formula & system & method & remark & result \\
\hline
CN loss from CNC(CH2)NC* to give CH2CNC* and CN* on Ru(0001) with a pre-existing adlayer of 3.9 CN per nm² & 1.02 nm² surface supercell & harmonic transition-state theory on r2SCAN+rVV10//rev-vdW-DF2 & the same calculation in rev-vdW-DF2 missed its lab check on clean surfaces' barriers; the layer rearranges into a higher form than its reference, and a lower one may exist & log10 of the forward rate constant in s⁻¹ (200 °C) 1.5; log10 of the forward rate constant in s⁻¹ (300 °C) 3.7; log10 of the forward rate constant in s⁻¹ (400 °C) 5.2; log10 of the backward rate constant in s⁻¹ (300 °C, per site at unit coverages) 7.5 \\
the reaction NH3* → NH2* + H* on Mo(110) precovered with 2.7 CH2CHCH2 per nm² & 1.12 nm² cell & harmonic transition-state theory on optB88-vdW//rev-vdW-DF2 & the same calculation in rev-vdW-DF2 missed its lab check on clean surfaces' barriers; the barrier may be too high, as the path starts above the reactants' lowest state & log10 of the forward rate constant in s⁻¹ (200 °C) 4.9; log10 of the forward rate constant in s⁻¹ (300 °C) 6.2; log10 of the forward rate constant in s⁻¹ (400 °C) 7.1; log10 of the backward rate constant in s⁻¹ (300 °C, per site at unit coverages) -2.5 \\
bond-breaking step RhCl$_2$* → RhCl* + Cl* on silicon-precovered rhodium (111), 15.9 Si nm⁻² & simulation cell of 1.01 nm² in the surface plane & harmonic transition-state theory on r2SCAN+rVV10//rev-vdW-DF2 & the same calculation in rev-vdW-DF2 missed its lab check on clean surfaces' barriers; a bond is so stretched that an adsorbate may be little more than its pieces; the slab's lower magnetic state isn't used & log10 of the forward rate constant in s⁻¹ (200 °C) 7.8; log10 of the forward rate constant in s⁻¹ (300 °C) 8.7; log10 of the forward rate constant in s⁻¹ (400 °C) 9.3 \\